crystal, space group, functional, remark, "E_mix (ref. HfZrO4 and ZrSnO4, both I41/a) [meV per atom]"
tetragonal HfZr2SnO8, I-4, SevenNet-l3i5 (machine-learned potential), doubtful: the cell and its end members may not have kept one structure, -1.077